First-principles data

- fcc Cu Σ11 (332)[1-10] symmetric tilt grain boundary containing Al solute, one impurity atom per 1.20 nm²: RPBE (remark: the same calculation in r2SCAN missed its lab check) minimum segregation energy over all sites, relative to a substitutional site in bulk Cu (negative if bound) -0.07 eV